Computed values

BaRh2Zn2 in I4/mmm, no. 139, (100) slab, 4.5 Å film
functional: HISS
remark: doubtful
density of electronic states g(E) within roughly 0.2 eV on either side of the Fermi level: 0.355 states/eV per atom

Ca3MgN in Pm-3m, no. 221, carbon-on-nitrogen substitution, 1 in 7
functional: r2SCAN
density of electronic states g(E) within roughly 0.4 eV on either side of the Fermi level: 0.656 states/eV per atom

ordered Li2S0.5Se0.5 in P4/mmm, no. 123, (101) slab, 6.7 Å film
functional: LDA
calculated electronic band gap: 3.22 eV

NbSnS2Se2 in C2/m, no. 12
functional: r2SCAN+rVV10
atomic volume: 22.5 Å3/atom

ordered Hf0.25Ti0.75Si in Pmc2_1, no. 26, (110) slab, 8.3 Å film
functional: HSE06
WF: 3.66 eV

TaW4S8Se2 in Cm, no. 8, two-dimensional crystal, 1 layer
functional: HSE06+D3(BJ)
remark: doubtful: it includes the strain energy of another functional's geometry
formation energy per atom: -0.82 eV per atom

BaAuGe in P6_3/mmc, no. 194
functional: PBEsol
density of electronic states g(E) within roughly 0.4 eV on either side of the Fermi level: 0.720 states/eV per atom

Mn3Ga2Al2 in C2/m, (100) surface, 4.0 Å film
functional: r2SCAN
surface energy per unit area: 1.48 J/m^2

HfCuGe2 in P4/nmm, no. 129, (101) slab, 10.4 Å film
functional: r2SCAN+SOC
density of electronic states g(E) within roughly 0.2 eV on either side of the Fermi level: 0.464 states/eV per atom

chalcopyrite GaAs0.5Sb0.5, selenium-on-arsenic substitution, 1 in 8
functional: SCAN
remark: doubtful: it includes the strain energy of another functional's geometry
substitution energy E_sub: 0.36 eV

Ru5Rh in C2/m, (100) surface, 12.3 Å film
functional: r2SCAN
density of electronic states g(E) within roughly 0.2 eV on either side of the Fermi level: 0.981 states/eV per atom

Y2IrPt3Al4 in P-4m2, Ta substituting for Y, 1 in 8
functional: r2SCAN
density of electronic states g(E) within roughly 0.4 eV on either side of the Fermi level: 0.509 states/eV per atom

1T-PdTe2, iodine-on-tellurium substitution, 5.56% I
functional: MVS
density of electronic states g(E) within roughly 0.4 eV on either side of the Fermi level: 0.458 states/eV per atom

Cr4ZnC2P in P-6m2, no. 187, aluminum-on-zinc substitution, 1 in 4
functional: HSE06
remark: doubtful: it includes the strain energy of another functional's geometry
substitution energy E_sub: -8.42 eV

Co3Ag2Cu2 in I4mm, no. 107, (100) slab, 5.3 Å film
functional: BLYP
WF: 4.01 eV

Ca2MgWN4 in Pmn2_1, no. 31, (010) slab, 12.8 Å film
functional: HISS
remark: doubtful: it includes the strain energy of another functional's geometry
surface energy per unit area: 0.97 J/m^2